[PET-OMAD-S (machine-learned potential)] delafossite PdCoO2, calcium on the palladium site, 1 out of 7: substitutional energy = -2.83 eV
[vdW-DF-cx] IrAl5 (space group No. 140): D(E) averaged from about 0.4 eV below to about 0.4 eV above E_F = 0.314 states/eV per atom
[r²SCAN] Co3PtNi3(10-10) slab (space group No. 176), 11.5 Å thick: mean NN distance = 2.429 Å, z_max − z_min of the slab's atomic positions = 10.78 Å, closest atom–atom distance = 2.352 Å
[GGA-PBEsol] CdSnO3 (cadmium metastannate) (space group No. 161), (11-20)-oriented surface, 8.3 Å thick: electron affinity (EA) = 5.80 eV
[r2SCAN+SOC] Y8P3Te4Se (space group No. 166), lutetium on the yttrium site (next to 3 P and 3 Te), 1 out of 16 (remark: doubtful: it includes the strain energy of another functional's geometry): substitutional energy = 0.39 eV
[GGA-PBEsol] Ge6Si3C (space group No. 8), tin on the germanium site (site 3 of 6), 1 out of 18 (remark: doubtful: it relaxed to a cell whose proportions differ from the given one's by over 8%): substitutional energy = 0.66 eV
[GGA-PBEsol] Zn3Cd3S2SeTe3 (space group No. 8): cell volume per atom = 26.8 Å^3/atom
[HSE] Ir5CoAl4 (space group No. 123): D(E) averaged from about 0.2 eV below to about 0.2 eV above E_F = 0.104 states/eV per atom, spin polarization near the Fermi level = 24.51 %, max. atomic spin moment m_s = 2.354 μB